Calculations on an In atom (bonded to 6 O; 3.46 Å from the defect) at an O vacancy holding one H (charge +1; as H on metal; the missing O was bonded to 3 Ga; nearest metals Ga at 2.0 Å, Ga at 2.1 Å, Ga at 2.2 Å, In at 3.5 Å and In at 3.7 Å) in amorphous indium gallium oxide with an atomic In:Ga ratio of 1:5 with LAK on r2SCAN geometries (remark: such values missed their lab check, which had only other elements; a learned potential made the glass) yield a ¹¹⁵In NQCC (C_Q) of 173 MHz.

Calculations on an In atom (neighbours O at 2.16, 2.25, 2.31, 2.33 and 2.34 Å; H at 1.87 Å; nearest metal Zn at 2.88 Å; 1.87 Å from the defect) at an O vacancy holding one H (charge -1; as H on metal; the missing O was bonded to 1 In, 1 Ga and 1 Zn; nearest metals Ga at 1.8 Å, Zn at 1.9 Å, Zn at 2.5 Å, In at 2.7 Å and Ga at 3.6 Å) in amorphous In-Ga-Zn oxide (In:Ga:Zn = 2:1:2) with HSE06 on r2SCAN geometries (remark: such values missed their lab check, which had only other elements; a learned potential made the glass; it may ionize in a larger cell; metals trap two of the electrons, and in HSE06 such forms are almost never as stable as charge +1) yield a ¹¹⁵In NQCC (C_Q) of -164 MHz and an asymmetry ηQ of the quadrupole coupling tensor of 0.41.

With harmonic transition-state theory on RPBE//rev-vdW-DF2, we obtain for the splitting of surface-bound Si2H6 into surface-bound SiH3SiH2 and H on the Ni/Si-terminated (111) face of NiSi already carrying 1.7 CH2CHCH2 adsorbates per square nanometer (surface cell area 1.16 nm²) a log10(k_rev/s⁻¹) at 300 °C, per site at unit coverages of 1.7 and a log₁₀ of the reaction probability per gas-surface collision at 300 °C, without blocking by the layer of -7.1.

Calculations on one N2 molecule in silicon-rich amorphous SiN:H containing 13 at.% hydrogen (modeled as Si52N56H16) (bottleneck of one cell, d(center–nearest atom) = 1.81 Å in the unperturbed host, guest–host d_min = 2.21 Å for N···N) with rev-vdW-DF2 on r2SCAN+rVV10 geometries (remark: not checked against measurements; the glass is a bond-switching model; for the intact gas, which may also react with the glass; the gas reacts beyond the saddle; the gas is partly an ion, which semilocal DFT favours) yield a permeation activation energy EP (maximum along the most favorable pathway through the glass, measured from the free gas) of 4.05 eV and a percolation barrier for diffusion through the glass, measured from the deepest site of 4.19 eV.